Q: What does SCAN give for delta-TiH2 (Fm-3m) (+2.4% uniaxial strain along [111], other dimensions held)?
A: The density of states within about 0.2 eV of the Fermi level is 0.509 states/eV per atom, the mean Fermi velocity is 1.927 10⁵ m/s, the energy relative to the unstrained cell is 0.362 meV/atom and the uniaxial stress, positive in tension is 2.340 GPa.

Q: What does PBE give for Co5 Mo2 Ni1 Ti2 (P4/mmm, #123)?
A: The density of states within about 0.2 eV of the Fermi level is 0.997 states/eV per atom, the spin polarisation near the Fermi level is 8.78 % and the largest spin moment on one atom is 1.345 μB.

Task: estimate the PBEsol result for C2 Si3 (Cm, #8) (ε_[100] = -1.2%, uniaxial).
Answer: density of states within about 0.2 eV of the Fermi level 0.129 states/eV per atom, energy relative to the unstrained cell 1.522 meV/atom and uniaxial stress, positive in tension -3.450 GPa

Task: estimate the r2SCAN+rVV10 result for Sn2 Ta1 Te6 (P-3m1, #164).
Answer: density of states within about 0.2 eV of the Fermi level 0.594 states/eV per atom

Task: estimate the PBEsol result for As2 B5 N3 (R3m, #160).
Answer: density of states within about 0.2 eV of the Fermi level 0.088 states/eV per atom

Task: estimate the PBE+D3(BJ) result for CuCl2 (Fm-3m).
Answer: density of states within about 0.2 eV of the Fermi level 1.562 states/eV per atom, mean Fermi velocity 1.708 10⁵ m/s and energy relative to the P4/mmm structure 192.5 meV/atom

Task: estimate the RPBE result for C2 Mo1 Ti1 (R-3m, #166).
Answer: density of states within about 0.2 eV of the Fermi level 0.326 states/eV per atom and mean Fermi velocity 5.308 10⁵ m/s

Task: estimate the r²SCAN result for Cu1 In1 (Pm-3m, #221).
Answer: density of states within about 0.2 eV of the Fermi level 0.378 states/eV per atom and energy relative to the P4/mmm structure 8.83 meV/atom

Q: What does revTPSS give for C5 Nb2 Si3 (R3m, #160) (ε_[0001] = +2%, uniaxial)?
A: The density of states within about 0.2 eV of the Fermi level is 0.395 states/eV per atom.

Q: What does LDA give for Fe2CoMn (P2/m)?
A: The density of states within about 0.2 eV of the Fermi level is 1.558 states/eV per atom, the mean Fermi velocity is 2.097 10⁵ m/s, the spin polarisation near the Fermi level is 5.39 % and the largest spin moment on one atom is 2.029 μB.

Task: estimate the PBEsol result for Ag2 Au3 Sn1 (C2/m, #12) ((001)-plane biaxial strain: -1.5%, cell clamped out of plane).
Answer: density of states within about 0.2 eV of the Fermi level 0.218 states/eV per atom, energy relative to the unstrained cell 8.211 meV/atom and mean in-plane stress, positive in tension -5.155 GPa

Task: estimate the PBE result for Ce3Ga (Pm-3m) (at 2 GPa).
Answer: density of states within about 0.2 eV of the Fermi level 2.830 states/eV per atom and mean Fermi velocity 1.243 10⁵ m/s

Task: estimate the PBEsol result for orthorhombic PtSi (Pnma) (+2% biaxial strain in the (001) plane, other dimensions held).
Answer: density of states within about 0.2 eV of the Fermi level 0.249 states/eV per atom

Q: What does PBE give for C1 Ge1 Sn1 Ti1 (Pmm2, #25) ((001) biaxial strain, ε = -0.5%)?
A: The density of states within about 0.2 eV of the Fermi level is 0.608 states/eV per atom, the energy relative to the unstrained cell is 0.252 meV/atom and the mean in-plane stress, positive in tension is -0.451 GPa.

Task: estimate the revTPSS result for Co1 Ge1 Mn1 Ni1 (F-43m, #216).
Answer: density of states within about 0.2 eV of the Fermi level 0.837 states/eV per atom, mean Fermi velocity 3.048 10⁵ m/s, spin polarisation near the Fermi level -47.20 % and largest spin moment on one atom 3.304 μB

Q: What does PBEsol give for Ta3V3GaGe (R3) (-0.75% biaxial strain in the (10-10) plane)?
A: The density of states within about 0.2 eV of the Fermi level is 1.438 states/eV per atom, the energy relative to the unstrained cell is 0.765 meV/atom and the mean in-plane stress, positive in tension is -1.639 GPa.